Q: What does MACE-MPA-0 (machine-learned potential) give for YCoGa5 (P4/mmm, No. 123)?
A: The atomic volume is 17 Å³/atom.

Q: What does r2SCAN give for Pd9AgBi2 (P4/mmm, No. 123) (P = 6 GPa)?
A: The atomic volume is 16 Å³/atom.